First-principles data

We ran r²SCAN+SOC on the (100) face of molybdenum antimonide (Mo2Sb3) (C2/m) (5.9 Å slab) and found that its electronic density of states near the Fermi level (within about 0.2 eV) is 0.396 states/eV per atom.